Relaxed structures from a DFT study of these cases:
- a regular Si-Si bond with added 2 F near the interface of SiO2 on relaxed Si0.25Ge0.75(001)
- a regular Si-Si bond near the interface of SiO2 on relaxed Si0.25Ge0.75(001)

They can include metastable forms and reference structures, such as a clean host or a free molecule. Learned potentials proposed many of the starting structures, and made any amorphous part.

A periodic cell (F2Ge70H4O72Si66, charge +1, net moment 1 μB), relaxed in HSE06:
214
Lattice="11.2212 0 0 0 11.2212 0 0.0683 0.5976 30.4881" pbc="T T T"
O 10.525 5.568 0.064
O 11.212 0.347 0.426
Ge 1.605 7.399 0.44
O 3.585 11.121 0.446
Ge 6.668 1.11 0.455
O 5.298 9.242 0.454
F 5.501 5.684 0.649
F 8.591 8.194 0.625
Si 4.374 4.508 0.682
Si 7.501 7.013 0.739
Si 1.041 1.517 0.836
Si 10.11 10.409 0.75
Si 9.666 4.478 0.9
Si 5.848 8.376 1.738
Si 2.793 0.358 1.833
Ge 5.615 2.837 1.883
Ge 2.713 5.759 1.888
Ge 0.084 8.655 1.924
Ge 8.339 0.16 1.992
Ge 11.06 3.024 2.126
Ge 8.442 5.714 2.419
Ge 4.239 7.206 3.205
Ge 7.03 9.83 3.322
Ge 1.566 10.017 3.284
Ge 4.176 1.566 3.366
Ge 1.381 4.388 3.413
Ge 9.674 1.583 3.48
Ge 6.944 4.202 3.488
Ge 9.933 7.285 3.475
Ge 0.021 0.132 4.726
Si 2.906 8.602 4.709
Ge 5.6 11.3 4.727
Si 2.821 2.991 4.772
Ge 5.534 5.754 4.75
Si 8.47 8.615 4.822
Si 8.384 2.955 4.931
Ge 0.03 5.795 4.875
Ge 1.418 1.578 6.125
Ge 1.502 7.232 6.149
Ge 7.045 7.157 6.112
Si 4.216 9.946 6.135
Ge 6.996 1.502 6.188
Si 4.174 4.361 6.159
Si 9.809 4.368 6.191
Si 9.849 9.98 6.157
Ge 5.621 8.577 7.537
Ge 2.832 11.356 7.54
Ge 5.579 2.964 7.561
Ge 11.223 2.972 7.561
Ge 2.837 5.767 7.584
Ge 8.425 5.757 7.581
Ge 0.023 8.599 7.566
Ge 8.464 11.348 7.581
Ge 4.19 1.566 8.997
Ge 9.834 1.568 8.997
Ge 7.033 4.329 8.993
Ge 1.423 4.351 8.987
Ge 4.228 7.189 8.989
Ge 9.818 7.19 8.989
Ge 7.043 9.948 8.981
Ge 1.445 9.968 9.005
Si 2.828 2.985 10.396
Si 8.458 2.962 10.389
Ge 5.605 5.747 10.401
Ge 11.205 5.735 10.4
Si 2.848 8.577 10.401
Si 8.423 8.582 10.39
Ge 5.628 11.369 10.401
Ge 11.24 11.372 10.427
Si 9.797 9.952 11.734
Ge 1.455 1.605 11.802
Ge 7.071 1.59 11.787
Si 9.812 4.322 11.772
Si 4.197 4.356 11.764
Ge 1.442 7.146 11.756
Ge 7.026 7.18 11.774
Si 4.23 9.954 11.752
Ge 8.419 5.716 13.146
Ge 11.169 8.535 13.091
Ge 5.645 3.046 13.162
Ge 11.23 3.005 13.22
Ge 2.815 5.705 13.209
Ge 5.576 8.567 13.195
Ge 2.901 11.377 13.154
Ge 8.476 11.355 13.183
Ge 1.386 9.947 14.416
Ge 4.33 1.596 14.577
Ge 9.833 1.591 14.633
Ge 9.827 7.078 14.555
Ge 4.129 7.179 14.639
Ge 7.079 9.913 14.578
Ge 1.436 4.336 14.73
Ge 6.992 4.454 14.679
Si 8.498 8.517 15.928
Si 2.651 8.588 15.92
Ge 0.082 11.339 15.945
Si 2.876 2.862 16.036
Si 8.423 3.014 15.983
Ge 5.748 11.361 15.993
Ge 11.229 5.808 16.137
Ge 5.564 5.912 16.141
Ge 3.763 10.364 17.028
Si 2.04 0.856 17.12
Si 10.304 9.501 17.093
Si 7.206 1.547 17.331
Si 0.823 7.826 17.259
Si 4.26 4.284 17.367
Si 7.063 7.375 17.437
Ge 9.909 4.186 17.488
H 10.933 3.136 17.945
O 8.41 0.889 18.258
O 7.764 6.251 18.363
Si 5.536 2.658 18.532
O 3.302 5.076 18.476
O 6.5 8.52 18.477
H 3.974 10.002 18.495
O 9.876 9.93 18.622
O 1.857 0.815 18.774
O 1.009 7.701 18.903
O 4.359 1.594 18.955
Si 8.89 5.483 19.226
Si 9.004 11.077 19.354
O 0.907 5.218 19.636
Si 2.929 1.588 19.713
Si 2.398 4.63 19.747
O 2.296 3.05 19.834
O 9.95 6.585 19.775
O 6.196 3.191 19.905
Si 0.328 6.692 19.974
Si 6.658 9.154 19.965
O 7.705 10.378 20.023
O 9.98 0.618 20.416
O 8.152 4.806 20.503
O 5.212 9.69 20.484
Si 6.703 4.262 20.981
O 7.151 8.024 21.03
O 3.009 5.135 21.138
O 5.603 5.44 21.056
O 3.183 1.004 21.177
O 3.988 7.519 21.286
O 0.672 7.127 21.482
Si 4.237 5.984 21.709
Si 4.425 9.006 21.735
Si 10.561 11.464 21.893
O 10.055 9.945 22.091
O 3.124 9.836 22.181
O 0.945 11.457 22.164
O 6.837 3.484 22.371
Si 2.552 11.347 22.365
Si 6.933 8.028 22.64
O 5.537 8.829 22.925
O 9.889 1.241 22.96
Si 0.505 6.903 23.069
O 6.87 6.524 23.211
O 4.212 5.822 23.314
O 11.02 5.498 23.414
O 8.153 8.719 23.392
Si 9.682 9.168 23.444
O 10.753 8.014 23.689
O 3.094 0.639 23.801
O 1.927 6.994 23.812
Si 6.562 3.035 23.889
O 5.171 2.243 24.043
O 9.751 3.483 24.227
O 7.687 1.958 24.305
Si 9.298 1.96 24.275
Si 3.194 6.274 24.488
Si 10.093 4.982 24.629
Si 7.16 5.918 24.686
O 9.757 10.152 24.68
O 6.591 4.399 24.781
Si 4.094 1.36 24.855
O 8.762 5.87 24.854
O 2.775 4.955 25.306
O 3.91 7.329 25.476
O 9.823 1.28 25.649
O 3.205 2.387 25.724
O 6.494 6.915 25.787
Si 10.277 10.978 25.918
O 4.811 11.554 25.906
O 10.895 5.003 26.022
O 0.668 10.903 26.052
Si 3.212 3.848 26.383
Si 5.156 7.545 26.481
O 5.223 9.12 26.866
O 4.651 4.203 27.035
O 9.634 10.303 27.239
Si 4.539 10.563 27.172
O 2.935 10.447 27.303
Si 1.468 11.053 27.451
O 2.178 3.846 27.602
Si 10.658 5.01 27.606
O 1.372 1.373 27.89
O 4.924 6.701 27.853
O 9.136 5.45 27.968
O 10.956 3.534 28.237
O 0.469 6.112 28.217
Si 5.12 5.143 28.255
Si 1.209 2.874 28.423
O 6.667 4.798 28.556
Si 10.337 9.806 28.6
O 0.7 10.169 28.565
O 5.041 11.131 28.632
O 10.29 8.217 28.862
Si 8.025 5.428 29.141
Si 0.1 7.099 29.444
O 4.236 4.816 29.585
H 7.398 2.308 29.71
O 7.675 6.903 29.748
O 9.611 10.639 29.762
O 1.627 2.881 29.984
O 8.616 4.479 30.338
Si 5.081 11.287 30.261
H 2.763 8.952 30.448
